Computed values

gas-phase ligand exchange Rh(hfac)(CO)2 + Al(CH3)3 → Rh(CH3)(CO)2 + Al(hfac)(CH3)2, hfac: hexafluoroacetylacetonate by ωB97M-V//ωB97X-D3(BJ) -> Eckart tunneling factor at the highest transition state (100 °C) 1, Eckart tunneling factor at the highest transition state (200 °C) 1, Eckart tunneling factor at the highest transition state (300 °C) 1, Eckart tunneling factor at the highest transition state (400 °C) 1
ZrCl4 adsorbate on a clean In0.5Ga0.5As(110) substrate, molecular adsorption, coverage 0.69 nm⁻² by r2SCAN+rVV10 (remark: the alloy is an ordered stand-in) -> net Bader charge on the adsorbate -0.28 e, vacuum level shift on adsorption 0.39 eV
Cl⁻-mediated splitting of WO2(OH)-OWO2OH (WO3 model cluster) at its W–O bond under aqueous conditions, alternative path (not the lowest found) with the incoming ligand adding to the metal first, 3 extra explicit waters, 1 M etchant by r2SCAN-D4/SMD//B3LYP-D4 (remark: this method missed its lab check; the metal has fewer neighbors than in many solids, so may react far more easily than its film; the metal may hold too few waters; ωB97M-V's barriers on metals are below measured ones; forms with a further bridge, which can be much lower, were left out) -> Gibbs energy barrier at 25 °C (largest rise from the reactants or any minimum reached first) 50.1 kJ/mol
Cr adatom on a free-standing 1H-NbS2 monolayer with a V_S2 column vacancy (top and bottom S of the same column missing) by r2SCAN+rVV10 on rev-vdW-DF2 geometries (remark: not checked against measurements; noisy, as this method makes the sheet falsely magnetic) -> barrier to pass through the sheet from where it lands 2.36 eV
H at the Cu(111)/bcc Ta(110) coincidence interface, most stable site, one solute atom per 0.78 nm², matched at 14:10 surface cells, rotated by 10.2°, Ta strained by 3.1% and -2.7% by r²SCAN (remark: an idealized interface, with no sites tried inside the Ta) -> shortest H-Ta distance from the solute 1.93 Å, Bader charge of the H solute -0.71 e, Voronoi volume of the H solute 10.3 Å³
InGaZnO4 (space group P2/m), defect pair of an Al dopant on a Zn site and a Li dopant on a Zn site, Ga and Zn ordered in rows, charge 0, atom: Al with 5 O at 1.80 to 2.08 Å, part of the defect by HSE06 ΔSCF on r2SCAN geometries (remark: such values missed their lab check, which had only other elements) -> core-level Al 2p binding-energy shift (relative to Al on Ga's site at charge 0) 0.22 eV
Ti3AlC (space group Pm-3m), r2SCAN structure by LAK + Boltzmann transport with a constant relaxation time (remark: the same calculation in r2SCAN missed its lab check on Hall coefficients for a constant mean free path; the lattice has imaginary phonons at 295 K in one or more functionals) -> ordinary weak-field Hall coefficient at 295 K (negative if electron-like) 2.01 ×10⁻¹⁰ m³/C
MoP (space group P-6m2), freestanding 0.8 nm thick membrane with (0001) surface orientation, made, 5-atomic-layer slab with two P-terminated surfaces by RPBE on rescaled r2SCAN geometries (remark: not checked against measurements) -> excess energy over the bulk crystal (0 K, surplus atoms referred to black P) 0.275 eV/atom, excess energy per nominal surface area (0 K, surplus atoms referred to black P) 1.20 J/m²